CCHCHC* + O* -> CCHCC* + OH* on W (110); r²SCAN+rVV10//rev-vdW-DF2 (remark: the same calculation in rev-vdW-DF2 missed its lab check); E_TS − E_IS, with the reactants adsorbed separately as the initial state: 2.50 eV
substitutional Ni impurity at a lattice site 4.5 Å beneath the (111) surface of Pd; rev-vdW-DF2 (remark: magnetic, but relaxed without spin); height of Ni relative to the top atomic plane of the clean surface: -4.53 Å; off-center displacement of Ni: 0.02 Å; distance between Ni and the closest Pd atom: 2.71 Å; q_Bader(Ni): 0.28 e; max. host atom displacement: 0.07 Å
Rh(acac)3 adsorbed on Si-terminated MnP-type RhSi(011) (axes b < a < c) precovered with 2.5 N(CH3)2 per nm², 1.58 nm² cell, acac: acetylacetonate; RPBE//rev-vdW-DF2 (remark: the same calculation in rev-vdW-DF2 missed its lab check on clean surfaces; it binds differently on the clean surface); adsorption energy relative to that on the clean surface (positive = destabilized): -0.27 eV
Ru [P63/mmc], free-standing 0.47 nm thick (10-10) film, 4 atomic layers, both faces Ru-terminated and cut 0.78 Å above the next layer, 300 K, current along [1-210]; PBEsol on rescaled r²SCAN geometries (remark: not checked against measurements); ballistic conductance per unit width G/W: 9.16 G₀/nm; ballistic conductance per unit area: 1.52 ×10¹⁵ S/m²; conductance per unit cross section relative to bulk in the ballistic limit: 1.03; electrical conductivity normalized to the bulk value for the same constant relaxation time: 0.666
Cl on O's site in amorphous In-Ga-Zn oxide (In:Ga:Zn = 5:1:6), at an O site originally bonded to Zn at 1.94 Å, Zn at 1.97 Å, Zn at 2.03 Å, In at 2.10 Å; DD-PBE0 (remark: a learned potential made the glass; not checked against measurements; one site in one model); energy of the oxygen vacancy filling reaction with half a molecule of Cl₂ (defect charge 0 unfilled and +1 filled, Fermi level at the conduction band minimum, negative if favoured): -1.72 eV; energy of the oxygen vacancy filling reaction with half a molecule of Cl₂ (defect charge +2 unfilled and +1 filled, Fermi level at the conduction band minimum, negative if favoured): -1.72 eV
wurtzite Ga₀.₇₅Sc₀.₂₅N:O with 12.5% anion-site substitution and 4.17% of cation sites vacant for charge compensation, fully relaxed Ga₃₄Sc₁₂N₄₂O₆ supercell, one special quasi-random structure; r²SCAN+rVV10; average volume per cation: 24.06 Å³; ratio of lattice constants c/a: 1.573; mean wurtzite internal parameter u: 0.3910
amorphous SiO₂ with 4.1 OH/nm², reaction O-[C4H12NSi]* + MoOCl4 → O-MoCl4(O[C4H12NSi])* at a full inhibitor layer of bis(dimethylamino)dimethylsilane (bound by SiMe2(NMe2)2 + H* → SiC4H12N* + C2H7N; 2.1 per nm²), lateral cell area: 1.45 nm²; rev-vdW-DF2//r²SCAN+rVV10 (remark: not checked against measurements; its electronic state is in doubt; one patch of a glass that a learned potential made; the slab has a lower form); transition-state energy referenced to the reactants at infinite separation: 1.50 eV
a-Si₃N₄ with 4.3 NH₂/nm² and 4.3 NH/nm², reaction N-H* + SiHCl3 → N-SiHCl2* + HCl, 1.16 nm² periodic slab, gas held at 10 Pa; transition-state theory on optB88-vdW//r²SCAN+rVV10 (remark: r2SCAN+rVV10 missed its lab check on sticking probabilities; its edge-sharing tetrahedra may be unusually reactive; one patch of a glass that a learned potential made; the adsorbed by-product has given its proton to another atom; the slab has a lower form); lg(k_rev/s⁻¹), T = 250 °C: 7.5